Computed values

crystal  symmetry  method  mean atomic volume [Å³/atom]
WMoTe4  P-6m2  rev-vdW-DF2  25.7